Simulation summary

1. Co6NiSi7 (C2/m), neutral B interstitial, 28-atom cell: DFT (r2SCAN) (remark: doubtful: the cells may differ in a second way, such as a distortion that only some of them made, so their differences needn't come from the stated change) mean density of states in a window of roughly ±0.4 eV centred on EF 0.320 states/eV per atom, net spin magnetization integrated over the cell 0.001 μB, maximum local spin moment 0.003 μB
2. VTi₂WO₈ (Cmmm): DFT (r2SCAN) (remark: not the ground state) mean density of states in a window of roughly ±0.4 eV centred on EF 0.333 states/eV per atom, spin polarization near the Fermi level 58.25 %, maximum local spin moment 1.823 μB
3. AlPtZr (P-62c): rev-vdW-DF2 mean density of states in a window of roughly ±0.4 eV centred on EF 0.470 states/eV per atom
4. NiFeAs (P-62m), Cu_Ni, 1 out of 9: hybrid DFT (HSE06) (remark: not the ground state) mean density of states in a window of roughly ±0.4 eV centred on EF 0.263 states/eV per atom, spin polarization near the Fermi level 18.50 %, net spin magnetization integrated over the cell 27.62 μB, maximum local spin moment 3.130 μB
5. Ni₆Sb (P4/mmm): DFT (PBEsol) mean density of states in a window of roughly ±0.4 eV centred on EF 1.358 states/eV per atom, spin polarization near the Fermi level -30.82 %, maximum local spin moment 0.561 μB
6. FeCr₃Mo₂ (R-3m), neutral Cᵢ, 24 atoms per supercell: DFT (PBEsol) mean density of states in a window of roughly ±0.4 eV centred on EF 1.118 states/eV per atom
7. Y₃Mg₈Ca (P3m1): PBEsol+SOC mean density of states in a window of roughly ±0.4 eV centred on EF 0.996 states/eV per atom
8. Ta2NbIn2S6 (C2), Te substituting for S, 1 in 18: optB88-vdW mean density of states in a window of roughly ±0.4 eV centred on EF 0.283 states/eV per atom
9. Sc₄SiAsS₂ (P2/m), Sn_As, 1 out of 4: HISS (remark: doubtful: the average over energy may be far from the value at the Fermi level itself, and can even change the other way) mean density of states in a window of roughly ±0.4 eV centred on EF 0.182 states/eV per atom
10. Al₄CuTi (I4/mmm), Li_Cu, 1 out of 4: DFT (PBEsol) mean density of states in a window of roughly ±0.4 eV centred on EF 0.846 states/eV per atom
11. AlNb₃C (Cmcm), neutral Al_Nb (15-fold site), 30 atoms per supercell: HISS mean density of states in a window of roughly ±0.4 eV centred on EF 0.337 states/eV per atom
12. CaPtPdAl2 (P4/nmm), neutral Pt-on-Al antisite (4-fold site), 30-atom cell: r2SCAN+SOC mean density of states in a window of roughly ±0.4 eV centred on EF 0.424 states/eV per atom
13. Ga₅InSr₅ (P-6m2), neutral Srᵢ, 33 atoms per supercell: hybrid DFT (HSE06) mean density of states in a window of roughly ±0.4 eV centred on EF 0.397 states/eV per atom
14. Ga₂Mo₂C (P6₃/mmc), Ir_Mo, 1 out of 16: SG4 mean density of states in a window of roughly ±0.4 eV centred on EF 0.422 states/eV per atom
15. ordered ScTe₀.₅Se₀.₅ (R3m), I_Te, 7.69% I-doped: DFT (r2SCAN) mean density of states in a window of roughly ±0.4 eV centred on EF 0.510 states/eV per atom
16. AlRh₄La₂Ge₃ (P-4m2), neutral Al_La, 40 atoms per supercell: DFT (r2SCAN) mean density of states in a window of roughly ±0.4 eV centred on EF 0.532 states/eV per atom